Formula, Case, Method, Remark, "E_a,des of the gaseous product at 250 °C (Arrhenius) [eV]", log10 of the first-order rate constant for desorption of the gaseous product in s⁻¹ at 250 °C
amorphous SiO2 with 4.1 OH per nm², "reaction O-H* + Hf(OiPr)4 → O-Hf(OiPr)3* + iPrOH (Hf(OiPr)4 = tetraisopropoxohafnium) at a full inhibitor layer of (dimethylamino)trimethylsilane (bound by SiMe3(NMe2) + H* → SiC3H9* + C2H7N; 2.8 per nm²), less one molecule per cell,, 1.45 nm² cell, gas at 10 Pa", transition-state theory on rev-vdW-DF2//r2SCAN+rVV10, not checked against measurements; one patch of a glass that a learned potential made; the slab has a lower form; with estimated vibrations, 0.84, 9.5